First-principles data

Ti3Mo3B4 (Amm2), (100) surface by r²SCAN -> surface energy 3.49 J/m^2